low-density amorphous structure of InGaZnO₄ at 5.24 grams per cubic centimetre, In atom (neighbours O at 2.04, 2.13, 2.14, 2.18 and 2.30 Å; nearest metal Zn at 3.14 Å; 3.21 Å from the defect) at interstitial H (charge +1; as a hydroxyl; nearest metals Zn at 2.5 Å, Zn at 2.6 Å, Zn at 2.6 Å, In at 2.7 Å and In at 3.2 Å) by DFT (r2SCAN) (remark: such values missed their lab check, which had only other elements; a learned potential made the glass; includes a lasting rearrangement of the glass) → quadrupole coupling C_Q of ¹¹⁵In 147 MHz, field-gradient asymmetry η 0.78